Pd2AuSn2 in P3m1, (11-20) surface, 8.9 Å film / PBEsol / mean NN distance 2.677 angstrom / height difference between the highest and lowest nuclei in the film 6.982 angstrom / shortest interatomic distance 2.573 angstrom
Zr (zirconium), (112̄0) slab, ~8 Å thick, outermost Zr replaced by Nb / PBEsol / mean NN distance 2.748 angstrom / thickness t measured between outermost atomic centres 5.318 angstrom / minimum distance d_min from a substitution site to any atom in the rest of the slab 2.662 angstrom